Simulation summary

- ordered Hg$_{0.25}$Cd$_{0.75}$S (#215): r²SCAN+rVV10 volume 25 Å³/atom
- Al1 As1 Cd1 Ga1 S2 Sb1 Zn1 (#4): r2SCAN binding energy of a hydrogen-like donor 15.8 meV, orbital radius of a hydrogen-like donor 41.4 Å, static permittivity that screens a point charge 11.0
- Cr1 In28 Mg3 N32 (#156): r²SCANh volume 15 Å³/atom
- YB4 (P4/mbm): r2SCAN net moment 0.0 μB/atom